{"compound": "Si3Ge2Sn", "space_group": "I-4m2", "method": "DFT-PBEsol", "B0 [GPa]": 74}
{"compound": "ScRh3", "space_group": "P63/mmc", "method": "DFT-PBEsol", "B0 [GPa]": 208}
{"compound": "cubic ZnAu₃", "space_group": "Pm-3m, no. 221", "method": "PET-OMAD-S (machine-learned potential)", "B0 [GPa]": 151}
{"compound": "triclinic AuInSe₂", "space_group": "P1, no. 1", "method": "DFT-PBEsol", "B0 [GPa]": 24}
{"compound": "La2Zn2AsP", "space_group": "C2/m", "method": "DFT-PBEsol", "B0 [GPa]": 85}
{"compound": "HfTiCSb", "space_group": "P-6m2", "method": "DFT-PBEsol", "B0 [GPa]": 151}
{"compound": "Ga2S5", "space_group": "I4/m", "method": "PET-MAD-S 1.6+D3(BJ) (machine-learned potential)", "B0 [GPa]": 36}
{"compound": "tetragonal Mn₂CuGe", "space_group": "P4/mmm, no. 123", "method": "DFT-HSE06", "remark": "doubtful: it relaxed to a cell whose proportions differ from the given one's by over 8%", "B0 [GPa]": 80}
{"compound": "Co2AlGe", "space_group": "P4/mmm", "method": "DFT-PBEsol", "B0 [GPa]": 199}
{"compound": "orthorhombic RaAg₂Cl₆", "space_group": "Immm, no. 71", "method": "DFT-r2SCAN", "B0 [GPa]": 34}
{"compound": "trigonal Cd₃HgZn₂Te₆", "space_group": "P3m1, no. 156", "method": "DFT-PBEsol", "B0 [GPa]": 43}
{"compound": "orthorhombic Ag₂Cu₂Al₇In", "space_group": "Fmm2, no. 42", "method": "DFT-HSE06", "B0 [GPa]": 85}
{"compound": "In6AlP7", "space_group": "I-4m2", "method": "PET-MAD-S 1.6 (machine-learned potential)", "B0 [GPa]": 67}
{"compound": "LiNbPtZn", "space_group": "F-43m", "method": "DFT-PBEsol", "B0 [GPa]": 166}
{"compound": "rhombohedral ordered Cd₀.₂₅Zn₀.₇₅O", "space_group": "R3m, no. 160", "method": "PET-MAD-S 1.6 (machine-learned potential)", "B0 [GPa]": 133}
{"compound": "HfTiSi", "space_group": "Fmmm", "method": "PET-OMat-S (machine-learned potential)", "B0 [GPa]": 135}
{"compound": "orthorhombic BaSr₂O₃", "space_group": "Immm, no. 71", "method": "rigid-ion Morse (force field)", "B0 [GPa]": 68}
{"compound": "Au2P2TeSe3", "space_group": "P1", "method": "HSE06+D3(BJ)", "B0 [GPa]": 43}
{"compound": "hexagonal ordered GaSe₀.₇₅S₀.₂₅", "space_group": "P6₃mc, no. 186", "method": "rVV10", "B0 [GPa]": 32}
{"compound": "monoclinic CsNaGe₂F₆", "space_group": "Pm, no. 6", "method": "PET-MAD-S 1.6 (machine-learned potential)", "B0 [GPa]": 8}
{"compound": "Al3InP2As2", "space_group": "Pmm2", "method": "PET-OMAD-S (machine-learned potential)", "B0 [GPa]": 71}
{"compound": "monoclinic YSbO₄", "space_group": "P2₁/c, no. 14", "method": "DFT-PBEsol", "B0 [GPa]": 160}
{"compound": "tetragonal NaAgCaSnS₄", "space_group": "I-4, no. 82", "method": "DFT-PBEsol", "B0 [GPa]": 41}
{"compound": "Ba2SrTiSn2O9", "space_group": "P-3m1", "method": "rigid-ion Morse (force field)", "B0 [GPa]": 157}